DFT results

GeIrPt (#216), point defect Ge(Pt)^0, 24-atom simulation cell, with respect to the elemental phases / r2SCAN+SOC (remark: doubtful) / E_form 1.75 eV
AlMgZr2 (#139), point defect V(Mg)^0, 32-atom simulation cell, with respect to the elemental phases / DFT (PBEsol) / E_form 1.78 eV
Ni5Si2 (Cccm), neutral Ni vacancy (12-fold site), 28-atom cell, Si-rich / DFT (LDA) (remark: doubtful: it includes the strain energy of another functional's geometry) / E_form 0.78 eV
C2N3Ta4W (#8), point defect N(C)^0 (site 2 of 2), 30-atom simulation cell, with respect to the elemental phases / hybrid DFT (HSE06) (remark: doubtful: it includes the strain energy of another functional's geometry) / E_form -1.89 eV
AlNiPdTi (#216), point defect Ti(Ni)^0, 32-atom simulation cell, with respect to the elemental phases / DFT (PBEsol) / E_form 0.96 eV
BiCsSTe (#160), point defect V(Cs)^0, 28-atom simulation cell, with respect to the elemental phases / BLYP+D3 (remark: doubtful: it includes the strain energy of another functional's geometry) / E_form 3.82 eV
LaPtAlSi2 (I4mm), neutral Al-on-La antisite, 45-atom cell, from the pure elements / r2SCAN-L (remark: doubtful: it includes the strain energy of another functional's geometry) / E_form 4.45 eV
As2CuO2Y2Zn (#115), point defect Cu(Y)^0, 32-atom simulation cell, with respect to the elemental phases / r2SCAN+SOC (remark: doubtful: it includes the strain energy of another functional's geometry) / E_form 7.80 eV
CaP4 (#14), point defect V(P)^0 (4-fold site), 30-site supercell, μ_Ca at the Ca-rich limit / DFT (LDA) (remark: doubtful: it includes the strain energy of another functional's geometry) / E_form 1.22 eV
Al2AsIn2Sb3 (#1), point defect V(Al)^0 (next to 2 As and 2 Sb), 32-atom simulation cell, with respect to the elemental phases / DFT (r2SCAN) / E_form 3.16 eV
PtSe8Sn2Ti (#1), point defect Sn(Se)^0 (site 3 of 8), 24-atom simulation cell, with respect to the elemental phases / hybrid DFT (HSE06) (remark: doubtful: it includes the strain energy of another functional's geometry) / E_form 0.77 eV
Ga4PtSr2Zn3 (#115), point defect Pt(Zn)^0 (5-fold site), 30-atom simulation cell, with respect to the elemental phases / DFT (r2SCAN) (remark: doubtful) / E_form -1.53 eV
ordered W0.25Mo0.75Se2 (#44), point defect V(Se)^0 (site 2 of 4), 24-atom simulation cell, with respect to the elemental phases / r2SCAN+rVV10 / E_form 3.24 eV
ordered PbS0.875Se0.125 (#65), point defect Pb(i)^0, 32-atom simulation cell, with respect to the elemental phases / DFT (r2SCAN) (remark: doubtful: it includes the strain energy of another functional's geometry) / E_form 3.57 eV
CaO4Tl2 (#63), point defect V(Ca)^0, 42-atom simulation cell, with respect to the elemental phases / hybrid DFT (HSE06) (remark: doubtful: it includes the strain energy of another functional's geometry) / E_form 10.18 eV
La2Pt2Y (#127), point defect O(i)^0, 30-atom simulation cell, with respect to the elemental phases / DFT (PBEsol) / E_form -5.59 eV